DFT results

With r2SCAN-D4//ωB97X-D3(BJ), we obtain for gaseous Ge(OH)(acac) (name: (acetylacetonato)(hydroxo)germanium) (remark: not checked against measurements) a vertical ionization energy of 8.41 eV, an adiabatic ionization energy of 7.82 eV, an EA (vertical) of 0.17 eV, an adiabatic electron affinity EA_ad of 0.75 eV and a vertical detachment energy of the anion of 1.12 eV.
With PBE0-D3(BJ)//ωB97X-D3(BJ), we obtain for the gas-phase dissociation SiH3(SiMe3) → SiH3 + SiMe3 (remark: not checked against measurements) a bond dissociation energy at 0 K of 3.25 eV.
Calculations on C_O in monoclinic hafnium oxide (charge +3, at a 3-fold site of O, C1 symmetry, local vibrational mode: the highest of 2) with r²SCAN yield a fraction of the mode's kinetic energy localized on the defect's C atom of 0.61, a squared amplitude of the normalised mass-weighted eigenvector on one O atom at a distance of 1.39 Å from the defect C of 0.29 and a squared amplitude of the normalised mass-weighted eigenvector on one O atom at a distance of 1.41 Å from the defect C of 0.09.
With HSE06-D3(BJ)//r2SCAN+rVV10, we obtain for the reaction C (second layer) + Si (top layer) → C (top layer) + Si (second layer) (direct exchange between the top two layers; the two bonded atoms swap places directly, with no adatom or vacancy to help) on Cl-covered Si(001)-2×1, strained by +3.0% in its plane (2.51 nm² cell) (remark: not checked against measurements) an energy change of the reaction of 1.15 eV.
Calculations on the isolated neutral F–Y diatomic system (ΔE = E_pair − ΣE_atom, lowest electronic state identified) with scalar-relativistic CCSD(T) (remark: not checked against measurements) yield an interaction energy at a separation of 1 Å of 47.70 eV, an interaction energy at a separation of 1.1 Å of 27.62 eV, an interaction energy at a separation of 1.2 Å of 14.93 eV, an interaction energy at a separation of 1.3 Å of 6.578 eV, an interaction energy at a separation of 1.4 Å of 1.027 eV and an interaction energy at a separation of 1.5 Å of -2.587 eV.
With DLPNO-CCSD(T)/CBS//B3LYP-D4 plus ωB97M-V/SMD solvation, we obtain for Si-H bond oxidation by ClO⁻ in water (Si cluster model Si(SiH3)3-H) (multistep oxidation in 1 M etchant with 3 extra explicit solvent waters) (remark: this method missed its lab check; the change with temperature is unreliable) a lg(k/s⁻¹) per bond from Eyring theory at 80 °C and c(etchant) = 1 mol/L of -2.3.
With HSE06-D3(BJ)//r2SCAN+rVV10 with a ωB97M-V cluster correction, we obtain for the etch step (*O)3Ti(OH) + HF(g) → (*O)3TiF + H2O(g) (HF replacing OH; Ti in place of the reacting Si atom) on hydroxylated α-cristobalite SiO2(101) (4.9 OH/nm², single silanols) (lateral cell size: 1.63 nm²) (remark: not checked against measurements; a lower adsorbed state, with the proton already passed, may exist) a ΔE_ads prior to reaction (< 0 when bound) of -0.57 eV.
With detailed balance with unit sticking on RPBE//rev-vdW-DF2, we obtain for CH2NH on Si-terminated TiSi(210) (b < c < a setting) (remark: the same calculation in rev-vdW-DF2 missed its lab check on binding energies) a log10 k_des (s⁻¹) at 200 °C of 10.3, a log10 k_des (s⁻¹) at 300 °C of 11.6 and a log10 k_des (s⁻¹) at 400 °C of 12.5.
With r2SCAN+rVV10//rev-vdW-DF2, we obtain for Ta(CH3O)2(NH)* → Ta(CH3O)(NH)* + CH3O* on the N-terminated ε-TaN(10-11) surface (remark: this method puts whole depositions too far uphill) a reaction energy for separately adsorbed reactants and products of 0.17 eV.
With r2SCAN+rVV10, we obtain for a free-standing (001) film of 12 cation layers cut from polar orthorhombic (Pca21) ZrO2 (polar axis c, with 1 × (OH⁻ added on the positive face and H⁺ added on the negative face) per 27 Å² cell) (remark: not checked against measurements) a cation sublattice layer spacing L1–L2 (L1 at the positive face of the polarization P) of 2.442 Å, a cation sublattice layer spacing L2–L3 (L1 at the positive face of the polarization P) of 2.527 Å, a cation sublattice layer spacing L3–L4 (L1 at the positive face of the polarization P) of 2.531 Å, a cation sublattice layer spacing L4–L5 (L1 at the positive face of the polarization P) of 2.539 Å, a cation sublattice layer spacing L5–L6 (L1 at the positive face of the polarization P) of 2.540 Å and a cation sublattice layer spacing L6–L7 (L1 at the positive face of the polarization P) of 2.540 Å.
With r²SCAN, we obtain for an In atom (bonded to 6 O at 2.14 to 2.29 Å) in InGaZnO4 in a low-density amorphous state at 5.24 g/cm³ (pristine, quenched model 6) (remark: such values missed their lab check, which had only other elements; a learned potential made the glass) a quadrupole coupling constant C_Q of ¹¹⁵In of 100 MHz and an asymmetry parameter η of the electric field gradient tensor of 0.29.
Calculations on a 3-atom Cu cluster on bare α-Al2O3(0001) (lowest form found, unreacted with the surface) with r2SCAN+rVV10 (remark: this method missed its lab check; the flat form isn't level) yield an energy per atom to break the cluster up completely into isolated adatoms on the surface of 1.03 eV, a binding energy of one atom to the rest of the adsorbed cluster, relative to an isolated adatom (positive if bound) of 1.18 eV, a ΔE per atom relative to bulk metal of 1.70 eV and a binding energy per atom relative to free atoms (positive = bound) of 2.44 eV.
Calculations on an O atom (neighbours Zn at 1.93 Å (which has 4 O), In at 2.07 Å (5 O), In at 2.12 Å (5 O)) in amorphous In-Ga-Zn oxide (In:Ga:Zn = 5:1:6) (defect-free, quenched sample 4, 1 eV broadening, energy scale calibrated to ZnO's measured peak) with r2SCAN with half a core hole (remark: not checked against measurements; a learned potential made the glass) yield an O K-edge σ_abs at peak 1 of 3 of 0.88 Mb, a σ_peak (O K-edge, 2nd of 3 peaks) of 0.95 Mb and an O K-edge NEXAFS cross section at the 3rd of 3 maxima of 0.51 Mb.
With LC-ωPBE-D3(BJ)/SMD//B3LYP-D4, we obtain for the aqueous cleavage of the Si-H bond of Si(OH)-H on an edge of a ten-atom cage cut from silicon and capped with H, as on a (100) face (a cluster model of silicon) by OH⁻ (3 added explicit waters, c(etchant) = 1 mol/L, along the associative path) (remark: this method missed its lab check) a relative Gibbs energy of the pre-reactive complex (25 °C, separated reactants as zero) of -12.8 kJ mol⁻¹, a ΔG_TS1 relative to the sum of the isolated reactants (Si–O bond making, T = 25 °C) of 53.3 kJ mol⁻¹, a ΔG of the adduct intermediate with respect to the separate reactants at 25 °C of 17.8 kJ mol⁻¹, a ΔG(separated reactants → TS2) at 25 °C (2 H transfers with Si–H bond breaking) of 48.2 kJ mol⁻¹ and a relative Gibbs energy of the post-reaction complex (25 °C, separated reactants as zero) of -78.2 kJ mol⁻¹.
Calculations on the reaction (CH3)3CNH2* + O* → CH3C(CH2)(CH3)NH2* + OH* on Mo(110) with harmonic transition-state theory on r2SCAN+rVV10//rev-vdW-DF2 (remark: the same calculation in rev-vdW-DF2 missed its lab check on barriers) yield a log10 k_fwd (s⁻¹ per site, unit coverages) at 200 °C of -2.2, a log10 k_fwd (s⁻¹ per site, unit coverages) at 300 °C of 0.2, a log10 k_fwd (s⁻¹ per site, unit coverages) at 400 °C of 1.9 and a base-10 logarithm of the per-site reverse rate constant in s⁻¹ at 300 °C and unit coverages of 5.4.
Calculations on an O atom (bonded to 3 Ga; 3.14 Å from the defect) at interstitial H (charge -1; as a hydroxyl; nearest metals Ga at 2.5 Å, Ga at 2.5 Å, Ga at 2.6 Å, Ga at 2.7 Å and Ga at 2.7 Å) in am-Ga2O3 with r²SCAN (remark: not checked against measurements; a learned potential made the glass; metals trap two of the electrons, and in HSE06 such forms are almost never as stable as charge +1; includes a lasting rearrangement of the glass; without the cell's charged background, about 0.2 eV higher per unit of positive charge; with the core hole its sign may differ) yield an initial-state chemical shift of the O 1s binding energy from its mean in the defect-free film of -0.11 eV and an O 1s binding energy shift without final-state effects, relative to the same atom in the absence of the defect of -0.35 eV.
Calculations on Ga-O cleavage by H3PO4(aq) in a model of Ga silicate (cluster: [Ga(OH)3-OSi(OH)3]⁻) (1 M etchant, 3 more waters treated explicitly, bond from the metal to the incoming group forms first) with B3LYP-D4/C-PCM (remark: this method missed its lab check; the metal has fewer neighbors than in many solids, so may react far more easily than its film; the metal may hold too few waters; ωB97M-V's barriers on metals are below measured ones; forms with a further bridge, which can be much lower, were left out) yield a Gibbs free energy increase at 25 °C between the two points that define the ωB97M-V barrier of 27.2 kJ mol⁻¹.
Calculations on an O atom (neighbours Ga at 1.83 Å (which has 4 O), Zn at 1.89 Å (4 O), In at 2.05 Å (5 O)) in amorphous In-Ga-Zn oxide (In:Ga:Zn = 1:2:1) (defect-free, quenched sample 2, 1 eV broadening, energy scale calibrated to ZnO's measured peak) with LAK with a full core hole on r2SCAN geometries (remark: such values missed their lab check; a learned potential made the glass) yield an oxygen K-edge photoabsorption onset (defined by σ reaching 0.25 Mb) of 531.72 eV, an O K-edge absorption centroid position in the 528–548 eV window of 538.86 eV, an energy of the 1st of 4 peaks in the oxygen K-edge X-ray absorption spectrum of 532.4 eV, an energy of the 2nd of 4 peaks in the O K-edge XANES of 535.4 eV, a photon energy at the 3rd of 4 O K-edge absorption maxima of 537.6 eV and an O K-edge XAS peak position (4th of 4 peaks) of 547.4 eV.
With CCSD(T)//ωB97X-D3(BJ), we obtain for the electron-induced dipolar dissociation of gaseous BOBr into O⁻ and BBr⁺ (remark: not checked against measurements) a minimum energy thermochemically required for the reaction at 0 K of 16.51 eV.
With RPBE on r2SCAN+rVV10 geometries, we obtain for an MFM capacitor at 0 V (ferroelectric: Pca21 ZrO2 (001), both electrodes: Ni-terminated NiSi2 (001)) (8-cation-layer film, CaF2-type NiSi2 electrodes strained to the film's lattice, monodomain, sharp interfaces, polarization referenced to the cubic fluorite phase) (remark: not checked against measurements; the electrode is strained by up to 5.8%) an out-of-plane electric field in the film (negative when opposite to the polarization) of 0.8 MV/cm.
Calculations on the monocation [Ni(C2H6NO)(H2O)4]⁺ in water solution (octahedral, triplet, ligand bound by 1 alcohol O and 1 amine N; ligand, in any protonation state: ethanolamine) with B3LYP-D4/C-PCM with no outer waters yield an O–H bond length of the H with the most positive partial charge of 0.971 Å, a ZPE correction of 488.0 kJ mol⁻¹ and a CN_Ni of 6.
With PBEsol on r2SCAN+rVV10 geometries, we obtain for the 180° ferroelectric domain wall parallel to (010) in the polar orthorhombic (Pca2_1) phase of Hf0.929Y0.036Nb0.036O2 (tetragonal pattern flipped at the wall, polar layers unshifted, local structure as in the Pbca phase, one random solid-solution snapshot, N = 168 sites) (remark: not checked against measurements; its three steps pass no Nb) a mean barrier for the wall to move one step, held flat (with oxygen crossing the cation plane) of 283 mJ/m².
Calculations on Pt3Ge2 (Cmcm, #63) (structure optimized with r2SCAN, axes chosen so that b > c > a) with r2SCAN + Boltzmann transport with a constant relaxation time (remark: this method missed its lab check on Hall coefficients for a constant mean free path; a component's sign depends on the scattering that is assumed) yield an ordinary Hall effect (OHE) coefficient in a weak a-axis magnetic field at 295 K (negative for electrons) of -0.681 ×10⁻¹⁰ m³/C, a low-field Hall coefficient R_0 for H ∥ b at T = 295 K of -1.81 ×10⁻¹⁰ m³/C, an ordinary part of the weak-field Hall coefficient at 295 K for H//c (R_H < 0 if electron-like) of -0.208 ×10⁻¹⁰ m³/C and a directionally averaged low-field Hall coefficient R_0 at T = 295 K of -0.899 ×10⁻¹⁰ m³/C.
With RPBE on r2SCAN geometries, we obtain for the recoil ejection of Br from the surface of (100)-oriented Si slab with a 2×1 reconstruction and every dimer atom singly terminated by Br (outermost Br atom with 1 Br-Si bond to the surface, recoil along the outward surface normal, 1.18 nm² cell, 0 K) (remark: the same calculation in r2SCAN missed its lab check on differences between elements' cohesive energies) an E_removal (neutral Br to infinite separation, unrelaxed) of 3.10 eV.